At the r2SCAN+D4 level, ordered In0.4Al0.6P0.6Sb0.4 [R3m, no. 160] (remark: doubtful: it includes the strain energy of another functional's geometry) shows an energy of formation of -0.3 eV/atom.

According to DFT-HSE06, the neutral S vacancy (next to 3 Hg and 1 Zn) in Zn2Hg3MgS6 [Cm, no. 8] (supercell size: 36 atoms) has a calculated widest gap near the Fermi level of 2.083 eV and a calculated gap between filled and empty levels of 2.083 eV.

According to DFT (LDA), Au5Cu3 [P4/mmm] has a density of states within about 0.4 eV of the Fermi level of 0.305 states/eV per atom.

According to DFT-r2SCAN, Nb-site Ta in Nb2Ba4O9 [P63/m, no. 176] (1 of 4 replaced) has a lattice constant a of 6.091 Å, a lattice constant c of 16.55 Å, a mean distance from the doped site to its 3 nearest neighbours of 1.896 Å and a change in volume per atom of 0.032 %.